First-principles data

At the PET-OMAD-S (machine-learned potential) level, the neutral point defect V_C (site 3 of 3) in Ta₄NbC₅ in R-3m (vs. pure elements, 40 atoms/cell) shows an energy of formation of 0.47 eV.

At the MS2 level, the neutral point defect V_N in TiHfCN in R3m (vs. pure elements, 28 atoms/cell) (remark: doubtful: it includes the strain energy of another functional's geometry) shows an energy of formation of 2.96 eV.

At the vdW-DF2 level, a neutral Ge vacancy (site 2 of 3) in SiGe3S4Se4 in P1 (36-atom cell, from the pure elements) (remark: doubtful: it includes the strain energy of another functional's geometry) shows an energy of formation of 1.90 eV.

According to optB88-vdW, the neutral point defect V_Si in β-silicon nitride (28-atom supercell, N-rich conditions) (remark: doubtful: it includes the strain energy of another functional's geometry) has an energy of formation of 8.57 eV.

According to r²SCAN, the neutral point defect Cu_In in AgCuIn₄ in I422 (vs. pure elements, 24 atoms/cell) has an energy of formation of 0.69 eV.

At the PBE+D3(BJ) level, the neutral point defect V_W (next to 3 S and 3 Se) in W₂SSe₃ in P3m1 (vs. pure elements, 24 atoms/cell) shows an energy of formation of 5.33 eV.

At the r²SCAN level, a neutral Cu vacancy in Ba2LaCu2TlO7 in Pmm2 (26-atom cell, from the pure elements) (remark: doubtful: it includes the strain energy of another functional's geometry) shows an energy of formation of 1.88 eV.

At the PET-OMat-S (machine-learned potential) level, the neutral point defect V_La in LaAl₂Ge₂ in P-3m1 (-1.5% biaxial (0001) strain, 45-atom supercell, elemental reference states) shows an energy of formation of 2.73 eV.